r2SCAN gives an O atom (of a hydroxyl; neighbours Zn at 2.10 Å (which has 4 O), In at 2.18 Å (6 O), In at 2.35 Å (5 O); H at 0.996 Å; 1.0 Å from the defect) at interstitial H (charge +1; as a hydroxyl; nearest metals Zn at 2.2 Å, Zn at 2.5 Å, In at 2.6 Å, In at 2.8 Å and In at 2.8 Å) in non-crystalline In–Ga–Zn oxide with [In]:[Ga]:[Zn] = 1:1:2 (remark: such values missed their lab check; a learned potential made the glass) a ¹⁷O NMR quadrupolar coupling parameter C_Q of -4.29 MHz and a quadrupolar asymmetry of 0.57.
HSE06 on r2SCAN geometries predicts that an O atom (bonded to 3 In and 1 Ga at 1.81 to 2.29 Å) in non-crystalline In–Ga–Zn oxide with [In]:[Ga]:[Zn] = 3:1:1 (defect-free, quenched sample 2) (remark: such values missed their lab check; a learned potential made the glass) has a ¹⁷O NMR quadrupolar coupling parameter C_Q of -3.28 MHz.
LAK on r2SCAN geometries gives an O atom (bonded to 1 In and 3 Zn at 1.93 to 2.15 Å) in amorphous InGaZnO₄ quenched at 3 K/ps (defect-free, quenched sample 5) (remark: such values missed their lab check; a learned potential made the glass) a ¹⁷O NMR quadrupolar coupling parameter C_Q of -2.80 MHz.
r2SCAN gives an O atom (bonded to 3 In and 1 Ga at 1.84 to 2.27 Å) in amorphous In-Ga-Zn oxide (In:Ga:Zn = 2:2:1) (defect-free, quenched sample 8) (remark: such values missed their lab check; a learned potential made the glass) a ¹⁷O NMR quadrupolar coupling parameter C_Q of -2.65 MHz and a quadrupolar asymmetry of 0.34.
HSE06 on r2SCAN geometries gives an O atom (bonded to 2 In and 2 Zn; 3.34 Å from the defect) at interstitial H (charge +1; as a hydroxyl; nearest metals Zn at 2.3 Å, Zn at 2.4 Å, Zn at 2.4 Å, In at 2.5 Å and Ga at 3.0 Å) in non-crystalline In–Ga–Zn oxide with [In]:[Ga]:[Zn] = 4:2:3 (remark: such values missed their lab check; a learned potential made the glass; the sign means little, as η is near 1) a ¹⁷O NMR quadrupolar coupling parameter C_Q of -2.77 MHz.
r2SCAN gives an O atom (bonded to 2 In and 2 Zn; 3.13 Å from the defect) at an O vacancy holding one H (charge -1; as H on metal; the missing O was bonded to 1 Ga and 2 Zn; nearest metals Zn at 2.0 Å, Zn at 2.0 Å, Ga at 2.1 Å, In at 2.6 Å and Ga at 3.3 Å) in non-crystalline In–Ga–Zn oxide with [In]:[Ga]:[Zn] = 5:1:3 (remark: such values missed their lab check; a learned potential made the glass; metals trap two of the electrons, and in HSE06 such forms are almost never as stable as charge +1; the sign means little, as η is near 1) a ¹⁷O NMR quadrupolar coupling parameter C_Q of -3.60 MHz and a quadrupolar asymmetry of 0.94.
r2SCAN gives an O atom (bonded to 1 In and 2 Ga; 2.80 Å from the defect) at interstitial H (charge -1; as H on metal; nearest metals Ga at 1.5 Å, Ga at 2.5 Å, In at 2.5 Å, Ga at 3.0 Å and Ga at 3.2 Å) in amorphous ternary oxide containing indium and gallium in a mole ratio of 1 to 5 (remark: such values missed their lab check; a learned potential made the glass; usually not the lowest form at this charge; includes a lasting rearrangement of the glass) a ¹⁷O NMR quadrupolar coupling parameter C_Q of 6.34 MHz and a quadrupolar asymmetry of 0.17.
HSE06 on r2SCAN geometries predicts that an O atom (bonded to 1 In and 3 Ga at 1.90 to 2.50 Å) in amorphous ternary oxide containing indium and gallium in a mole ratio of 3 to 1 (defect-free, quenched sample 2) (remark: such values missed their lab check; a learned potential made the glass) has a ¹⁷O NMR quadrupolar coupling parameter C_Q of 4.55 MHz.
LAK on r2SCAN geometries predicts that an O atom (bonded to 2 In and 2 Zn at 1.94 to 2.21 Å) in non-crystalline In–Ga–Zn oxide with [In]:[Ga]:[Zn] = 1:3:6 (defect-free, quenched sample 1) (remark: such values missed their lab check; a learned potential made the glass; the sign means little, as η is near 1) has a ¹⁷O NMR quadrupolar coupling parameter C_Q of -1.50 MHz.
r2SCAN gives an O atom (bonded to 1 In, 1 Ga and 2 Zn; 3.50 Å from the defect) at an O vacancy (charge +2; the missing O was bonded to 2 In and 2 Zn; nearest metals In at 2.2 Å, Zn at 2.2 Å, Zn at 2.2 Å, In at 2.3 Å and Zn at 3.6 Å) in non-crystalline In–Ga–Zn oxide with [In]:[Ga]:[Zn] = 5:1:6 (remark: such values missed their lab check; a learned potential made the glass; includes a lasting rearrangement of the glass) a ¹⁷O NMR quadrupolar coupling parameter C_Q of -1.64 MHz and a quadrupolar asymmetry of 0.45.
HSE06 on r2SCAN geometries gives an O atom (bonded to 4 In; 3.67 Å from the defect) at an O vacancy (charge 0; the missing O was bonded to 4 In; nearest metals In at 1.7 Å, In at 2.1 Å, In at 2.5 Å, In at 2.6 Å and Ga at 3.8 Å) in amorphous In-Ga oxide (In:Ga = 1:1) (remark: such values missed their lab check; a learned potential made the glass; includes a lasting rearrangement of the glass) a ¹⁷O NMR quadrupolar coupling parameter C_Q of 1.98 MHz.
HSE06 on r2SCAN geometries gives an O atom (bonded to 2 Ga; 3.56 Å from the defect) at interstitial H (charge +1; as a hydroxyl; nearest metals Ga at 2.4 Å, Ga at 2.5 Å, Ga at 2.7 Å, Ga at 3.1 Å and Ga at 3.3 Å) in a-Ga₂O₃ (remark: such values missed their lab check; a learned potential made the glass; includes a lasting rearrangement of the glass) a ¹⁷O NMR quadrupolar coupling parameter C_Q of -6.16 MHz.
LAK on r2SCAN geometries gives an O atom (bonded to 3 In at 2.06 to 2.18 Å) (the higher in coupling of 2 such) in amorphous ternary oxide containing indium and zinc in a mole ratio of 5 to 1 (defect-free, quenched sample 2) (remark: such values missed their lab check; a learned potential made the glass) a ¹⁷O NMR quadrupolar coupling parameter C_Q of 4.61 MHz.
HSE06 on r2SCAN geometries predicts that an O atom (bonded to 1 In, 1 Ga and 2 Zn; 3.24 Å from the defect) at interstitial H (charge +1; as a hydroxyl; nearest metals Zn at 2.3 Å, Ga at 2.4 Å, Ga at 2.7 Å, Zn at 2.8 Å and Zn at 3.2 Å) in non-crystalline In–Ga–Zn oxide with [In]:[Ga]:[Zn] = 1:1:4 (remark: such values missed their lab check; a learned potential made the glass; includes a lasting rearrangement of the glass) has a ¹⁷O NMR quadrupolar coupling parameter C_Q of 2.28 MHz.
r2SCAN gives an O atom (bonded to 3 In and 1 Zn; 3.66 Å from the defect) at interstitial H (charge -1; as a hydroxyl; nearest metals Zn at 2.0 Å, In at 2.4 Å, In at 2.7 Å, In at 2.7 Å and In at 3.0 Å) in amorphous ternary oxide containing indium and zinc in a mole ratio of 1 to 1 (remark: such values missed their lab check; a learned potential made the glass; metals trap two of the electrons, and in HSE06 such forms are almost never as stable as charge +1) a ¹⁷O NMR quadrupolar coupling parameter C_Q of 2.35 MHz and a quadrupolar asymmetry of 0.75.
r2SCAN predicts that an O atom (bonded to 4 In; 3.12 Å from the defect) at an O vacancy (charge +2; the missing O was bonded to 3 In and 1 Zn; nearest metals In at 2.5 Å, In at 2.5 Å, In at 2.6 Å, Zn at 2.7 Å and In at 3.3 Å) in non-crystalline In–Ga–Zn oxide with [In]:[Ga]:[Zn] = 10:1:1 (remark: such values missed their lab check; a learned potential made the glass) has a ¹⁷O NMR quadrupolar coupling parameter C_Q of -2.07 MHz and a quadrupolar asymmetry of 0.78.
r2SCAN predicts that an O atom (bonded to 1 In, 1 Ga and 1 Zn; 3.32 Å from the defect) at interstitial H (charge -1; as H on metal; nearest metals In at 1.8 Å, In at 2.6 Å, In at 3.2 Å, In at 3.4 Å and Ga at 3.4 Å) in amorphous In-Ga-Zn oxide (In:Ga:Zn = 1:2:1) (remark: such values missed their lab check; a learned potential made the glass; usually not the lowest form at this charge) has a ¹⁷O NMR quadrupolar coupling parameter C_Q of 4.76 MHz and a quadrupolar asymmetry of 0.43.
r2SCAN predicts that an O atom (neighbours Ga at 1.81 Å (which has 4 O), In at 2.11 Å (5 O), In at 2.34 Å (5 O); 2.06 Å from the defect) at an O vacancy (charge +2; the missing O was bonded to 1 In, 1 Ga and 1 Zn; nearest metals Zn at 1.7 Å, Ga at 2.0 Å, In at 2.3 Å, Ga at 2.6 Å and Ga at 2.8 Å) in amorphous In-Ga-Zn oxide (In:Ga:Zn = 1:3:2) (remark: such values missed their lab check; a learned potential made the glass) has a ¹⁷O NMR quadrupolar coupling parameter C_Q of 6.33 MHz and a quadrupolar asymmetry of 0.41.